Calculated properties

formula	space group	system	functional	surface energy per unit area [J/m²]
V4Si2C	Pbam	(121) surface	r2SCAN	2.75